Formula & Symmetry & Theory & Remark & Undoped conductivity σ divided by scattering time τ at room temperature [×10¹⁸ per Ω m s] & Undoped conductivity σ divided by scattering time τ at 600 K [×10¹⁸ per Ω m s] & Undoped conductivity σ divided by scattering time τ at 900 K [×10¹⁸ per Ω m s] \\
\hline
Cu3P & P63cm & r2SCAN + SOC & The undoped crystal's own electrons and holes change the coefficient by 10 μV/K or more up to 10²¹ per cm³ at 300 K, up to 10²¹ at 600 K and up to 10²¹ at 900 K, and the second set's often at heavier doping and lower temperature too. Those values hang on the overlap, and on giving electrons and holes the same relaxation time. r2SCAN can close a real gap & 84 & 88 & 98 \\